clean TiN (100) facet, reaction [C6H6N]* + Ru(chd)(CO)3 → [C6H6N]Ru(chd)(CO)2* + CO (Ru(chd)(CO)3 = tricarbonyl(1,3-cyclohexadiene)ruthenium) at a full inhibitor layer of aniline (bound by aniline → C6H6N* + ½ H2; 4.5 per nm²), less one molecule per cell,, in-plane cell area 1.78 nm²
functional: rev-vdW-DF2//r2SCAN+rVV10
remark: not checked against measurements; a spectator ligand has slipped on or left its metal; an unconfirmed saddle
TS energy relative to separated reactants: 2.11 eV
E_TS − E_IS, with the adsorbed state as initial state (IS): 2.61 eV

clean Ru(0001) surface, reaction [C6H5N]H* + NiCp2 → [C6H5N]Ni(C5H5)* + CpH (NiCp2 = bis(cyclopentadienyl)nickel) at a full inhibitor layer of aniline (bound by aniline → C6H6N* + ½ H2; 1.9 per nm²), less one molecule per cell,, in-plane cell area 1.57 nm²
functional: r2SCAN+rVV10
remark: not checked against measurements; a higher saddle may lie on the way; a spectator ligand has slipped on or left its metal
TS energy relative to separated reactants: -0.74 eV
E_TS − E_IS, with the adsorbed state as initial state (IS): 2.55 eV

bare a-HfO2, reaction Ru(tmm)(CO)3 → Ru(tmm)(CO)2* + CO (Ru(tmm)(CO)3 = tricarbonyl(trimethylenemethane)ruthenium), in-plane cell area 1.19 nm²
functional: r2SCAN+rVV10
remark: this method missed its lab check on barriers; one patch of a glass that a learned potential made; the adsorbed molecule has a nearly broken bond
E_TS − E_IS, with the adsorbed state as initial state (IS): 1.39 eV

bare W(110), reaction Mo(cht)(CO)3 → Mo(cht)(CO)2* + CO* (Mo(cht)(CO)3 = tricarbonyl(cycloheptatriene)molybdenum) at a full inhibitor layer of butanal (bound by butanal → C4H7O* + ½ H2; 4.0 per nm²), 1.48 nm² cell, gas at 10 Pa
functional: transition-state theory on optB88-vdW//r2SCAN+rVV10
remark: not checked against measurements; from a constrained structure, not a true saddle; the inhibitors move aside, over an unknown barrier; with estimated vibrations
Arrhenius activation energy at 250 °C, relative to the adsorbed state: 1.67 eV
common logarithm of the forward reaction rate coefficient (per second, from the adsorbed state) at 250 °C: -6.3
log10 of the backward rate constant (s⁻¹) at 250 °C: -1.7
log10(forward TOF / s⁻¹) at 250 °C, without the back reaction: -14.4

a-SiO2 with an OH site density of 4.1 sites/nm², reaction O-H* + NiCp2 → O-Ni(C5H5)* + CpH (NiCp2 = bis(cyclopentadienyl)nickel), 1.45 nm² slab cell, gas phase at 10 Pa
functional: transition-state theory on optB88-vdW//r2SCAN+rVV10
remark: r2SCAN+rVV10 missed its lab check on sticking probabilities; its electronic state is in doubt; one patch of a glass that a learned potential made; the reference surface relaxed to a lower form; the slab has a lower form
log10 of the backward rate constant (s⁻¹) at 250 °C: 7.3

clean Cu(111) surface, reaction Mn(EtCp)2 → Mn(EtCp)* + EtCp* (Mn(EtCp)2 = bis(ethylcyclopentadienyl)manganese), in-plane cell area 0.88 nm²
functional: r2SCAN+rVV10
remark: this method missed its lab check on barriers; crowded by its periodic images; includes a change of spin, on which the methods differ by about 1 eV
E_TS − E_IS, with the adsorbed state as initial state (IS): 0.17 eV